Computed values

ωB97X-D3(BJ) gives an intermediate of the gas-phase ligand exchange Al(N(CH3)2)3 + AlH3 → AlH(N(CH3)2)2 + AlH2(N(CH3)2) (singlet, with both the old and the new bonds) an entropy difference ΔS vs. free reactants (298 K, 1 bar) of -147.4 J/(mol K), an internuclear distance R(Al–Al) of the extra bond between the two reacting species of 2.67 Å, a Mayer bond order for the extra Al-Al bond linking the two reactants of 0.22 and a Hirshfeld group charge Q of the atoms originating from the first reactant of 0.07 e.